Computed values

## triclinic La2FeO6 (lanthanum iron oxide) in P-1, triclinic
r2SCAN results
energy of formation: -2.6 eV per atom

## hexagonal InTaS2 (indium tantalum sulfide) in P-6m2, hexagonal
Eliashberg theory (on r²SCAN's linear response, with PBEsol's spin-orbit correction) results
product of λ and the phonons' mean square energy: 202.4 meV²
logarithmic mean energy of the phonons that couple in r2SCAN, with any correction for spin-orbit coupling: 10.5 meV

## monoclinic Ga4TiO8 (gallium titanium oxide) in C2/m, monoclinic, temperature: 300, grain: 20
Boltzmann equation in PET-MAD, on a structure that the potential relaxed and DFT didn't results
mean lattice thermal conductivity in grains of 20 nm at 300 K by the Boltzmann equation in a learned potential: 4.04 W/(m K)

## triclinic Ca4RhIn intermetallic in P-1, triclinic, spin-orbit: if heavy
r²SCAN with the coupling to phonons results
Sommerfeld coefficient γ in r2SCAN, with any correction for spin-orbit coupling: 6.77 mJ/(mol K²)

## orthorhombic Ba2BiInSe5 (barium bismuth indium selenide) in Cmc21, orthorhombic
r2SCAN results
lattice thermal conductivity along a at 300 K by the Boltzmann equation in r2SCAN: 1.81 W/(m K)
lattice thermal conductivity along b at 300 K by the Boltzmann equation in r2SCAN: 0.59 W/(m K)
lattice thermal conductivity along c at 300 K by the Boltzmann equation in r2SCAN: 0.73 W/(m K)
free path beyond which half of the heat is carried at 300 K by the Boltzmann equation in r2SCAN: 14.7 nm
mean lattice thermal conductivity with one isotope of each element at 300 K by the Boltzmann equation in r2SCAN: 1.05 W/(m K)
share of the heat-carrying phonons' scattering that is by four-phonon collisions at 300 K by the Boltzmann equation in r2SCAN: 9.4 %

## LaScPt in P4/nmm
r2SCAN results
net moment: 0.0 μB per atom

## monoclinic InGaSnO5 (indium gallium tin oxide) in P2/m, monoclinic
HSE06 results
calculated band gap: 3.3 eV

## orthorhombic Hg2BeTe3 (mercury beryllium telluride) in Cmc21, orthorhombic, temperature: 300
Boltzmann equation in the hybrid HSE06 results
mean lattice thermal conductivity at 300 K by the Boltzmann equation in HSE06: 1.26 W/(m K)
mean width of the phonons, as a share of their frequency, at 300 K by the Boltzmann equation in HSE06: 3.35 %
share of the lattice thermal conductivity that is tunnelling between modes at 300 K by the Boltzmann equation in HSE06: 5.80 %